Calculated properties

| crystal | space group | theory | volume per atom [Å³/atom] |
|---|---|---|---|
| Y2TiAlO6 | P4/mmm | GGA-PBEsol | 10.7 |